Computed values

With a symmetry test for polarity (on r2SCAN+U's structure), we obtain for Mg$_2$Zn$_3$Ti$_5$O$_{15}$ in #148 an ideal switching field of 0 MV/cm.
Calculations on LiNbO3-type FeScO$_3$ with a switching path (energies and Berry phases in r2SCAN+U) yield an ideal switching field of 32.7 MV/cm.
With a switching path (energies and Berry phases in r2SCAN), we obtain for KSr$_2$BiTi$_4$O$_{12}$ in #25 an ideal switching field of 10.5 MV/cm.
With a switching path (energies and Berry phases in r2SCAN), we obtain for Li$_6$Zn$_2$Ta$_5$Sb$_5$O$_{30}$ in #1 an ideal switching field of 6.1 MV/cm.
With a switching path (energies and Berry phases in r2SCAN+U), we obtain for V$_2$Mo$_3$O$_{14}$ in #5 an ideal switching field of 8.4 MV/cm.
With a switching path (energies and Berry phases in r2SCAN), we obtain for LiAl2NbN4 in P21 an ideal switching field of 17.1 MV/cm.